Computed values

DFT (PBEsol) gives LiCsGeF6 (P312) an elastic stiffness constant C33 of 49.47 GPa, an elastic stiffness constant C44 of 12.28 GPa, a Hill-averaged Poisson ratio of 0.302, an aggregate compressional wave velocity V_P of 3.439 km s⁻¹, a polycrystalline transverse sound velocity of 1.830 km s⁻¹ and a θ_D from elastic constants of 237.7 K.
DFT (PBEsol) predicts that ReMoSi (P-62m) has an elastic stiffness constant C33 of 467.7 GPa, an elastic stiffness constant C44 of 130.2 GPa, a Hill-averaged Poisson ratio of 0.380, an aggregate compressional wave velocity V_P of 5.630 km s⁻¹, a polycrystalline transverse sound velocity of 2.478 km s⁻¹ and a θ_D from elastic constants of 345.9 K.
HSE06 hybrid DFT predicts that InLa2BaN (P4/mmm) has an elastic stiffness constant C33 of 102.1 GPa, an elastic stiffness constant C44 of 31.54 GPa, a Hill-averaged Poisson ratio of 0.239, an aggregate compressional wave velocity V_P of 4.055 km s⁻¹, a polycrystalline transverse sound velocity of 2.375 km s⁻¹ and a θ_D from elastic constants of 254.2 K.
rVV10 gives PbLu2Cl2 (R-3m) an elastic stiffness constant C33 of 34.67 GPa, an elastic stiffness constant C44 of 13.97 GPa and a Hill-averaged Poisson ratio of 0.286.
DFT (PBEsol) gives BiLiSSe (R3m) an elastic stiffness constant C33 of 62.28 GPa, an elastic stiffness constant C44 of 22.16 GPa, a Hill-averaged Poisson ratio of 0.257, an aggregate compressional wave velocity V_P of 3.547 km s⁻¹, a polycrystalline transverse sound velocity of 2.030 km s⁻¹ and a θ_D from elastic constants of 239.3 K.
HSE06 hybrid DFT gives GaCdZr4 (I422) an elastic stiffness constant C33 of 137.8 GPa, an elastic stiffness constant C44 of 51.82 GPa, a Hill-averaged Poisson ratio of 0.308, an aggregate compressional wave velocity V_P of 4.832 km s⁻¹, a polycrystalline transverse sound velocity of 2.543 km s⁻¹ and a θ_D from elastic constants of 304.7 K.
r2SCAN meta-GGA predicts that ZrTe4 (P4/mcc) has an elastic stiffness constant C33 of 66.24 GPa, an elastic stiffness constant C44 of 15.20 GPa, a Hill-averaged Poisson ratio of 0.175, an aggregate compressional wave velocity V_P of 3.090 km s⁻¹, a polycrystalline transverse sound velocity of 1.940 km s⁻¹ and a θ_D from elastic constants of 199.1 K.
DFT (PBEsol) predicts that Pb2La4Ca2ON (I4/mmm) has an elastic stiffness constant C33 of 105.5 GPa, an elastic stiffness constant C44 of 47.02 GPa, a Hill-averaged Poisson ratio of 0.251, an aggregate compressional wave velocity V_P of 4.113 km s⁻¹, a polycrystalline transverse sound velocity of 2.371 km s⁻¹ and a θ_D from elastic constants of 269.0 K.